Computed values

Crystal  Case  Method  Remark  Work function φ [eV]
TaSe2  sheet, -1% uniaxial strain in its plane, at right angles to a shortest lattice vector  PBEsol  -  5.42
ZrSnSe4  two-dimensional structure, in-plane ε_xx = ε_yy = +1.2%  PBEsol  -  5.92
WReS3Se  sheet  PBEsol  doubtful  4.09
CrMoO6  two-dimensional structure  PBE  doubtful  8.01
As  two-dimensional structure, in-plane ε_xx = ε_yy = -2%  LDA  -  4.23
ZrSnS2Se2  two-dimensional structure, in-plane ε_xx = ε_yy = -3%  RPBE  doubtful  5.59
VSn2S6  two-dimensional structure  PBE  -  6.02
AgF2  two-dimensional structure  HSEsol  doubtful: this k-mesh is coarse for a metal  7.73
HfVS4  two-dimensional structure, +1.6% in-plane uniaxial strain perpendicular to the shortest lattice vector  LDA  -  5.96
Sr2CuO2I2  two-dimensional structure  RPBE+U  -  6.06
TaSnS4  two-dimensional structure, in-plane ε_xx = ε_yy = +3%  PBE  -  5.78
Zr4S4Te3Se  two-dimensional structure  LDA  -  5.08
NiO  two-dimensional structure  LDA  -  5.22
MoS2  two-dimensional structure  PBE  -  5.09
ZrSn2Te6  two-dimensional structure  PBE  -  5.36
Hf3TiSe4Te4  two-dimensional structure  rSCAN  doubtful  5.00
TaWS2Se2  sheet  r2SCAN  doubtful  5.85
NbWSe3S  sheet, +0.8% biaxial strain in its plane  PBE  -  5.45
TaTe2  two-dimensional structure  r2SCAN  -  4.99
HfZrSe2Te2  sheet, +1.5% uniaxial strain along a shortest lattice vector  PBE  -  4.94
CuNi2I6  two-dimensional structure  HSE06  doubtful: this k-mesh is coarse for a metal  6.05
TiSTe  two-dimensional structure, +1.5% in-plane uniaxial strain perpendicular to the shortest lattice vector  revPBE  -  5.01
GaP  two-dimensional structure, keeping the InP lattice  r2SCAN  doubtful  5.95
In2Te3  two-dimensional structure, in-plane ε_xx = ε_yy = +1%  PBE+D2  -  5.36